With RPA on r2SCAN's orbitals, we obtain for an interstitial K atom in amorphous hydrogenated silicon carbonitride, a-SiCN:H, containing 39 at.% H (charge state q = +1, arithmetic mean over cells) (remark: not checked against measurements; the glass is a bond-switching model; from 1 of 4 cells) a correction to the r2SCAN barrier for migrating 10 Å from the lowest-energy site of 0.06 eV.

Calculations on a single interstitial Cs atom in a-SiO2 (charge state q = +1, arithmetic mean over cells) with RPA on r2SCAN's orbitals (remark: not checked against measurements; a learned potential made the glass; from 1 of 4 cells) yield a correction to the r2SCAN barrier for migrating 10 Å from the lowest-energy site of -0.04 eV.

With RPA on r2SCAN's orbitals, we obtain for a single interstitial Na atom in a-MgAl2O4 (charge state q = +1, arithmetic mean over cells) (remark: not checked against measurements; a learned potential made the glass; from 1 of 2 cells) a correction to the r2SCAN barrier for migrating 10 Å from the lowest-energy site of -0.07 eV.

Calculations on a single interstitial K atom in a-Zr2Al2O7 (charge state q = +1, arithmetic mean over cells) with RPA on r2SCAN's orbitals (remark: not checked against measurements; a learned potential made the glass; a lower path may be missing; from 1 of 2 cells) yield a correction to the r2SCAN barrier for migrating 10 Å from the lowest-energy site of 0.12 eV.

Calculations on a single interstitial Al atom in a-MgAl2O4 (charge state q = +3, arithmetic mean over cells) with RPA on r2SCAN's orbitals (remark: not checked against measurements; a learned potential made the glass; a lower path may be missing; from 1 of 2 cells) yield a correction to the r2SCAN barrier for migrating 10 Å from the lowest-energy site of 0.05 eV.

Calculations on a single Li impurity atom in H-free SiOC glass with 9% C (charge state q = +1, arithmetic mean over cells) with RPA on r2SCAN's orbitals (remark: not checked against measurements; the glass is a bond-switching model; from 1 of 3 cells) yield a correction to the r2SCAN barrier for migrating 10 Å from the lowest-energy site of 0.01 eV.

With RPA on r2SCAN's orbitals, we obtain for a single interstitial Al atom in a-CaMgSi2O6 (charge state q = +3, arithmetic mean over cells) (remark: not checked against measurements; a learned potential made the glass; a lower path may be missing; from 1 of 2 cells) a correction to the r2SCAN barrier for migrating 10 Å from the lowest-energy site of 0.03 eV.

Calculations on an interstitial Li atom in organosilicate glass (SiCOH) with one methyl per three Si atoms (charge state q = +1, arithmetic mean over cells) with RPA on r2SCAN's orbitals (remark: not checked against measurements; the glass is a bond-switching model; from 1 of 3 cells) yield a correction to the r2SCAN barrier for migrating 10 Å from the lowest-energy site of 0.04 eV.

With RPA on r2SCAN's orbitals, we obtain for an additional Cu atom in phosphosilicate glass (PSG) containing one P atom for every eight Si atoms (charge state q = +1, arithmetic mean over cells) (remark: not checked against measurements; the glass is a bond-switching model; from 1 of 3 cells) a correction to the r2SCAN barrier for migrating 10 Å from the lowest-energy site of -0.17 eV.

With RPA on r2SCAN's orbitals, we obtain for a single interstitial Na atom in a-GeO2 (charge state q = +1, arithmetic mean over cells) (remark: not checked against measurements; a learned potential made the glass; from 1 of 2 cells) a correction to the r2SCAN barrier for migrating 10 Å from the lowest-energy site of 0.00 eV.

Calculations on a single interstitial Na atom in a-La2O3 (charge state q = +1, arithmetic mean over cells) with RPA on r2SCAN's orbitals (remark: not checked against measurements; a learned potential made the glass; a lower path may be missing; from 1 of 3 cells) yield a correction to the r2SCAN barrier for migrating 10 Å from the lowest-energy site of 0.20 eV.

Calculations on a single interstitial K atom in a-Al3O3N (charge state q = +1, arithmetic mean over cells) with RPA on r2SCAN's orbitals (remark: not checked against measurements; a learned potential made the glass; a lower path may be missing; from 1 of 2 cells) yield a correction to the r2SCAN barrier for migrating 10 Å from the lowest-energy site of -0.05 eV.

Calculations on a single interstitial Cu atom in a-AlN (charge state q = +1, arithmetic mean over cells) with RPA on r2SCAN's orbitals (remark: not checked against measurements; a learned potential made the glass; a lower path may be missing; from 1 of 3 cells) yield a correction to the r2SCAN barrier for migrating 10 Å from the lowest-energy site of -0.11 eV.

Calculations on an extra Cu atom in fluorosilicate glass (SiOF) with 7% F (charge +1, mean over cells) with RPA on r2SCAN's orbitals (remark: not checked against measurements; the glass is a bond-switching model; from 1 of 3 cells) yield a correction to the r2SCAN barrier for migrating 10 Å from the lowest-energy site of -0.01 eV.

Calculations on a single interstitial Na atom in a-Nb2O5 (charge state q = +1, arithmetic mean over cells) with RPA on r2SCAN's orbitals (remark: not checked against measurements; a learned potential made the glass; from 1 of 2 cells) yield a correction to the r2SCAN barrier for migrating 10 Å from the lowest-energy site of -0.10 eV.

Calculations on a single K impurity atom in glassy SiOₓ with x = 1.5 (charge state q = +1, arithmetic mean over cells) with RPA on r2SCAN's orbitals (remark: not checked against measurements; the glass is a bond-switching model; from 1 of 2 cells) yield a correction to the r2SCAN barrier for migrating 10 Å from the lowest-energy site of -0.03 eV.

Calculations on a-SiO2 of ordinary density, built by bond switching, containing one interstitial Al atom (charge state q = +1, arithmetic mean over cells) with RPA on r2SCAN's orbitals (remark: not checked against measurements; the glass is a bond-switching model; a lower path may be missing; from 1 of 2 cells) yield a correction to the r2SCAN barrier for migrating 10 Å from the lowest-energy site of 0.26 eV.

Calculations on a single interstitial Na atom in a-ZrSiO4 (charge state q = +1, arithmetic mean over cells) with RPA on r2SCAN's orbitals (remark: not checked against measurements; a learned potential made the glass; from 1 of 2 cells) yield a correction to the r2SCAN barrier for migrating 10 Å from the lowest-energy site of -0.01 eV.

With RPA on r2SCAN's orbitals, we obtain for a single interstitial Ag atom in a-SiO2 (charge state q = +1, arithmetic mean over cells) (remark: not checked against measurements; a learned potential made the glass; from 1 of 4 cells) a correction to the r2SCAN barrier for migrating 10 Å from the lowest-energy site of 0.05 eV.

With RPA on r2SCAN's orbitals, we obtain for an extra Cu atom in amorphous La2Hf2O7 (charge +1, mean over cells) (remark: not checked against measurements; a learned potential made the glass; from 1 of 2 cells) a correction to the r2SCAN barrier for migrating 10 Å from the lowest-energy site of 0.04 eV.

With RPA on r2SCAN's orbitals, we obtain for a single interstitial K atom in a-TiSi2O6 (charge state q = +1, arithmetic mean over cells) (remark: not checked against measurements; a learned potential made the glass; from 1 of 2 cells) a correction to the r2SCAN barrier for migrating 10 Å from the lowest-energy site of -0.01 eV.

Calculations on an extra Li atom in amorphous La2Si2O7 (charge +1, mean over cells) with RPA on r2SCAN's orbitals (remark: not checked against measurements; a learned potential made the glass; from 1 of 2 cells) yield a correction to the r2SCAN barrier for migrating 10 Å from the lowest-energy site of 0.01 eV.